| Formula | Space group | System | Theory | Remark | Result |
|---|---|---|---|---|---|
| polar orthorhombic (Pca21) HfO2 with Mg on 3.12% of the cation sites and compensating vacancies on 1.56% of the O sites | - | (001) film at -2% biaxial strain, one quasi-random Hf31MgO63 cell, uniform polarization reversal through the tetragonal structure | HSE06 on r2SCAN+rVV10 geometries | - | calculated band gap (at the transition state) 5.92 eV |
| β-Si$_{3}$N$_{4}$(0001) surface with 6.0 NH$_{2}$ groups and 6.0 NH groups per nm² | - | etch step (*N)2GeF2 + HF(g) + H2O(g) → (*N)GeF3···*NH + H2O(g) (HF adding across the Ge-N back bond, with H2O as the proton's relay; once the site has reacted with 1 HF; Ge in place of the reacting Si atom; the site also has a dative bond to *NH2), lateral cell size: 1.50 nm² | r2SCAN+rVV10 | - | highest occupied level of the slab (before the step, relative to vacuum) -4.73 eV; lowest unoccupied level of the slab (before the step, relative to vacuum) -0.80 eV; change in the cell's outward dipole (at the transition state, from the surface before the step) -0.40 e Å |
| indium phosphide | F$\bar{4}$3m | (110)[001] shear loading, all other σ$_{ij}$ = 0 | r2SCAN meta-GGA | - | strain energy (at 1.4% shear strain) 0.7 meV/atom; strain energy (at 3.5% shear strain) 4.5 meV/atom; strain energy (at 7% shear strain) 18.1 meV/atom; strain energy (at 10.5% shear strain) 40.9 meV/atom; strain energy (at 14% shear strain) 73.1 meV/atom; strain energy (at 17.5% shear strain) 115.2 meV/atom |
| the gas-phase reaction Hf(NEt2)4 + H2O → Hf(NEt2)3(OH) + HNEt2 | - | - | transition-state theory on PBE0-D3(BJ) | not checked against measurements; the reactants first form a complex; the barrier from the reactants' complex may be much higher | log10 of the rate per molecule in s⁻¹ under 100 Pa of the co-reactant (200 °C) 4.3; log10 of the rate per molecule in s⁻¹ under 100 Pa of the co-reactant (300 °C) 3.8; log10 of the rate per molecule in s⁻¹ under 100 Pa of the co-reactant (400 °C) 3.5 |